DFT results

With a mean-field microkinetic model on RPBE//rev-vdW-DF2 (worse than guessing on published processes), we obtain for Nb(CH3)3Cl2/SiH3Cl thermal ALD of NbSi2 (Nb(CH3)3Cl2 dosed first) on Si-terminated NbSi2(10-12) (doses: 10 Pa for 2 s then 100 Pa for 10 s, with 5 s purges) (remark: this model missed its lab check; the model has no sink for the precursor's carbon, so any that stays limits growth; some by-products' volatility is assumed; saturation is unsure, as dense layers rebuild the surface; no growth of NbSi2; that may be false, as this functional puts deposition too far uphill) a net growth per cycle (GPC) of Nb at 400 °C of 0.00 atoms/nm² and a net growth per cycle (GPC) of Si at 400 °C of 0.00 atoms/nm².